First-principles data

formula  space group  system  theory  remark  formation enthalpy [eV per atom]
PbSnCuSe$_3$  #11  -  LDA  doubtful: it includes the strain energy of another functional's geometry  -0.3
C$_2$H$_4$N$_2$Se$_2$  #14  -  r2SCAN  doubtful: it includes the strain energy of another functional's geometry  0.1
LaHfPO$_6$  #149  -  MACE-MPA-0 (machine-learned potential)  -  -3.0
Ba2MnGa2O6  R-3m  -  r²SCAN+rVV10  -  -2.3
Zr2Hf2S7Se  Cm  -  r2SCAN  -  -1.8
Ta$_3$Co$_4$Ge$_2$Si$_2$  #71  -  HSE06  -  -0.3
Pb7Sn2  P-31m  -  rSCAN  doubtful: it includes the strain energy of another functional's geometry  0.0
Y$_2$NiZn$_3$  #25  -  r2SCAN  -  -0.4
TiPtPb  F-43m  -  SCAN+rVV10  -  -0.8
V$_2$TiWS$_8$  #25  -  HSE06+D3(BJ)  -  -1.1
Sr$_2$ZrBiO$_6$  #14  -  MACE-MPA-0 (machine-learned potential)  -  -2.7
Mn3PtNi2  Cmmm  -  PBEsol  not the ground state  0.0
MgIn  C2/m  -  PET-OMat-S (machine-learned potential)  -  -0.1
HfRhAgSn  #216  -  BLYP  -  -0.3
Au2AgCu2In  P3m1  -  PBEsol  -  0.0
Ba2SrCdTe4  Imma, No. 74  Imma chemical order, 62% hetero-pairs  PET-OMat-S (machine-learned potential)  -  -1.3
MgTlO$_6$I  #149  -  WC  -  -0.9
Sn$_2$SeTe  #123  -  RPA@r²SCAN  -  -0.3
Sc2ZnSnN4  Pm  -  RPA@r²SCAN  doubtful: it includes the strain energy of another functional's geometry  -0.9
ZrWSn$_2$S$_8$  #12  -  r2SCAN  -  -0.8
Pd4Cd3Al  I4/mmm  -  r²SCAN+rVV10  -  -0.6
Mn2SeTe  P3m1  -  optB88-vdW  not the ground state  -0.1
Hg$_4$AgAl$_3$  #123  -  optB86b-vdW  -  0.1
WAlO$_4$  #47  -  vdW-DF2  doubtful: it includes the strain energy of another functional's geometry  -2.6